Q: What does DFT-r2SCAN give for Ba2PtAg (No. 38)?
A: The formation energy is -0.56 eV/atom.

Q: What does r2SCAN+rVV10 give for C18H36La2O18S6 (P-1)?
A: The nearest neighbours (H–O) is 0.98 Å, the nearest neighbours (H–C) is 1.09 Å, the nearest neighbours (C–O) is 1.25 Å, the nearest neighbours (C–S) is 1.81 Å and the nearest neighbours (La–O) is 2.47 Å.